DFT results

With r2SCAN meta-GGA, we obtain for TbTh2Al5Ge2 [Cmmm] (no spin) a density of 6.97 g/cm³ and a N(E_F) of 0.404 per eV per atom.
Calculations on RhPtGe2 [P21/c] with r2SCAN meta-GGA yield a density of 11.69 g/cm³, a formation energy with respect to competing phases of 34 meV/atom, a cohesive energy of 5.26 eV/atom and a N(E_F) of 0.24 per eV per atom.
Calculations on LiInGeO4 [P4_122] with r2SCAN+rVV10 yield a density of 5.71 g/cm³, a formation energy with respect to competing phases of 41 meV/atom and a cohesive energy of 4.81 eV/atom.
With r2SCAN+rVV10, we obtain for Li2ZrF6 [P-31m] a density of 3.75 g/cm³, a formation energy with respect to competing phases of 7 meV/atom and a cohesive energy of 5.34 eV/atom.
Calculations on Gd3Sc3IrPd2 [P-62m] with r2SCAN meta-GGA yield a density of 8.15 g/cm³, a formation energy with respect to competing phases of 20 meV/atom, a cohesive energy of 5.07 eV/atom and a N(E_F) of 0.59 per eV per atom.
With r2SCAN+rVV10, we obtain for InTiSeBr5 [Pc] a density of 4.59 g/cm³, a formation energy with respect to competing phases of 27 meV/atom and a cohesive energy of 3.35 eV/atom.
Calculations on Pr2Co2B2Cl [P-4m2] with r2SCAN meta-GGA yield a density of 6.18 g/cm³ and a N(E_F) of 0.423 per eV per atom.
Calculations on KLi3Nb4O8 [P-3m1] with r2SCAN meta-GGA yield a density of 5.65 g/cm³, a formation energy with respect to competing phases of 13 meV/atom and a cohesive energy of 5.91 eV/atom.
With r2SCAN meta-GGA, we obtain for PdAl12 [Cmmm] a density of 3.37 g/cm³, a formation energy with respect to competing phases of 38 meV/atom, a cohesive energy of 3.75 eV/atom and a N(E_F) of 0.33 per eV per atom.
Calculations on Pb2LaF7 [I4/mmm] with r2SCAN+rVV10 yield a density of 7.63 g/cm³, a formation energy with respect to competing phases of 91 meV/atom and a cohesive energy of 4.95 eV/atom.
With r2SCAN meta-GGA, we obtain for BaY2MgO5 [Immm] a density of 5.63 g/cm³, a formation energy with respect to competing phases of 21 meV/atom and a cohesive energy of 6.34 eV/atom.
With r2SCAN+rVV10, we obtain for RbGeBr3 (rubidium germanium bromide) [Pc] a density of 3.90 g/cm³ and a cohesive energy of 3.04 eV/atom.
With r2SCAN+rVV10, we obtain for CsRh2Sb2 [I4/mmm] a density of 7.07 g/cm³, a formation energy with respect to competing phases of -52 meV/atom, a cohesive energy of 4.17 eV/atom and a N(E_F) of 0.29 per eV per atom.
With r2SCAN meta-GGA, we obtain for Cu2MnAl Heusler alloy a density of 6.74 g/cm³, a formation energy with respect to competing phases of -5 meV/atom, a cohesive energy of 3.88 eV/atom and a N(E_F) of 0.30 per eV per atom. When it is measured, the density is 6.6 g/cm³ (β, ordered Heusler, calculated from X-ray structure).
With r2SCAN+rVV10, we obtain for Rb3Cu3As2 [I-43m] a density of 4.59 g/cm³, a formation energy with respect to competing phases of 184 meV/atom and a cohesive energy of 2.79 eV/atom.
With r2SCAN+rVV10, we obtain for BPSe2S2 [C2] a density of 3.11 g/cm³ and a cohesive energy of 3.79 eV/atom.
With r2SCAN meta-GGA, we obtain for CsLiH2 [P4/mmm] a density of 2.90 g/cm³, a formation energy with respect to competing phases of 178 meV/atom and a cohesive energy of 1.92 eV/atom.
Calculations on HfCuSi [Pnma] with r2SCAN meta-GGA yield a density of 9.98 g/cm³, a formation energy with respect to competing phases of -37 meV/atom, a cohesive energy of 5.61 eV/atom and a N(E_F) of 0.39 per eV per atom.
Calculations on half-Heusler HoNiSb with r2SCAN meta-GGA yield a density of 9.22 g/cm³ and a formation energy with respect to competing phases of -101 meV/atom.
With r2SCAN meta-GGA, we obtain for Ag3IBr2 [Immm] a density of 6.57 g/cm³, a formation energy with respect to competing phases of 15 meV/atom and a cohesive energy of 2.48 eV/atom.
With GGA-PBE, we obtain for IrCu4Zn [Cmmm] a density of 11.13 g/cm³, a formation energy with respect to competing phases of 38 meV/atom, a cohesive energy of 3.78 eV/atom and a N(E_F) of 0.41 per eV per atom.
With r2SCAN meta-GGA, we obtain for Li7BiO2 [Fd-3m] a density of 3.94 g/cm³, a formation energy with respect to competing phases of 155 meV/atom and a cohesive energy of 3.19 eV/atom.
With r2SCAN meta-GGA, we obtain for PbBi2O6 [P-31m] a density of 8.30 g/cm³, a formation energy with respect to competing phases of 73 meV/atom and a cohesive energy of 3.70 eV/atom.
With r2SCAN meta-GGA, we obtain for BaMo2As2 [Immm] a density of 7.19 g/cm³, a cohesive energy of 4.44 eV/atom and a N(E_F) of 0.408 per eV per atom.
With r2SCAN meta-GGA, we obtain for EuOs2Si2 [I4/mmm] a density of 11.23 g/cm³, a formation energy with respect to competing phases of -105 meV/atom, a cohesive energy of 6.19 eV/atom and a N(E_F) of 0.78 per eV per atom.
Calculations on BaCaSe2 [R-3m] with r2SCAN+rVV10 yield a density of 4.54 g/cm³, a formation energy with respect to competing phases of 40 meV/atom and a cohesive energy of 4.79 eV/atom.
With r2SCAN meta-GGA, we obtain for PdAu [Pmma] a density of 15.52 g/cm³, a cohesive energy of 3.84 eV/atom and a N(E_F) of 0.56 per eV per atom.
With GGA-PBE, we obtain for CsIrSn [P4/nmm] a density of 5.90 g/cm³, a cohesive energy of 3.83 eV/atom and a N(E_F) of 0.33 per eV per atom.
Calculations on NdPS [Pnma] with r2SCAN meta-GGA yield a density of 5.20 g/cm³ and a formation energy with respect to competing phases of -61 meV/atom.
Calculations on Cd3I2 [P-3m1] with r2SCAN+rVV10 yield a density of 5.26 g/cm³, a formation energy with respect to competing phases of 207 meV/atom and a cohesive energy of 1.60 eV/atom.
With r2SCAN meta-GGA, we obtain for LaPt [Pm-3m] a density of 11.37 g/cm³, a formation energy with respect to competing phases of 130 meV/atom, a cohesive energy of 5.95 eV/atom and a N(E_F) of 0.69 per eV per atom.
With r2SCAN meta-GGA, we obtain for ScNiB4 [Cmmm] a density of 4.66 g/cm³, a formation energy with respect to competing phases of -35 meV/atom, a cohesive energy of 6.18 eV/atom and a N(E_F) of 0.31 per eV per atom.